Li4CuMn3(PO4)4 in #6
functional: r2SCAN+U
mean Bader basin volume (Li): 3.2 Å³
mean Bader basin volume (Cu): 9.8 Å³
mean Bader basin volume (Mn): 10.3 Å³
mean Bader basin volume (P): 2.8 Å³
mean Bader basin volume (O): 14.5 Å³

V5Fe6Ga in Immm
functional: DFT-r2SCAN
electrons per atom (filled shells, Ga 4p): 3.0
band centre from the Fermi level (filled shells, Ga 4p): -3.67 eV

C18H17FO4 in P-1
functional: r2SCAN+rVV10
electron density of states mass: 11 m_e
effective density of conduction states at 300 K: 9.2e+20 per cm³
distance to the next conduction band: 0.10 eV
hole mass: 4.5 m_e
hole density of states mass: 5.0 m_e
effective density of valence states at 300 K: 2.8e+20 per cm³

In3CrCl6 in #167
functional: r2SCAN+U+rVV10 shifted to the HSE06 gap
refractive index at 589 nm (across c): 2.51
refractive index at 589 nm (along c): 2.45

ScInTeO6 in P312
functional: DFT-r2SCAN
shear modulus: 80.9 GPa
Young's modulus: 209 GPa
Poisson ratio: 0.29
density: 5.86 g/cm³
hydrostatic bulk modulus: 159 GPa
universal anisotropy index: 0.18

Sc3Pt2Zn9 in #71
functional: DFT-r2SCAN
plasma frequency: 3.69 eV
rms Fermi velocity: 4.43 ×10⁵ m/s
resistivity times mean free path: 17.4 ×10⁻¹⁶ Ω m²
lowest plasma frequency: 2.78 eV
highest plasma frequency: 4.76 eV
resistivity times mean free path along best axis: 11.1 ×10⁻¹⁶ Ω m²

V4CAs2N in P-3m1
functional: DFT-r2SCAN
volume: 11.8 Å³ per atom

C15H14N4O5 in P-1
functional: r2SCAN with spin–orbit coupling
valence spin splitting: 0.00 meV
valence spin splitting coefficient α: 0.00 eV Å
conduction spin splitting: 0.00 meV
conduction spin splitting coefficient α: 0.00 eV Å